## tetragonal Pa$_4$SmNd$_3$O$_{16}$ (P$\bar{4}$m2, tetragonal)
r2SCAN meta-GGA results
G-modulus: 75 GPa
E-modulus: 200 GPa

## orthorhombic Ta$_2$NdO$_6$F (Imma, orthorhombic)
r2SCAN+rVV10 results
G-modulus: 99 GPa
E-modulus: 245 GPa

## NaCaHO (P4/nmm)
r2SCAN+rVV10 results
G-modulus: 46 GPa
E-modulus: 108 GPa

## Li6ZnO4 (Cmcm)
r2SCAN meta-GGA results
G-modulus: 58 GPa
E-modulus: 143 GPa

## Sn2O(SO4) (P-421c)
r2SCAN meta-GGA results
G-modulus: 14 GPa
E-modulus: 35 GPa

## rhombohedral TiY$_4$Ge$_3$O$_{14}$ (R$\bar{3}$m, rhombohedral)
r2SCAN meta-GGA results
G-modulus: 121 GPa
E-modulus: 306 GPa

## Mg2HfN3 (C2/m)
r2SCAN meta-GGA results
G-modulus: 106 GPa
E-modulus: 263 GPa

## tetragonal FeSrSi$_4$O$_{10}$ (P4/ncc, tetragonal)
r2SCAN+U results
G-modulus: 35 GPa
E-modulus: 94 GPa

## Fe2Cr3O12 (P-1)
r2SCAN+U+rVV10 results
G-modulus: 33 GPa
E-modulus: 81 GPa

## rhombohedral TlIn$_5$Hf$_2$B$_8$O$_{24}$ (R$\bar{3}$, rhombohedral)
r2SCAN meta-GGA results
G-modulus: 53 GPa
E-modulus: 139 GPa

## NiCr2O7 (P-1)
r2SCAN+U results
G-modulus: 20 GPa
E-modulus: 40 GPa

## orthorhombic Fe$_2$Ca$_2$O$_5$ (Ima2, orthorhombic)
r2SCAN meta-GGA results
G-modulus: 61 GPa
E-modulus: 159 GPa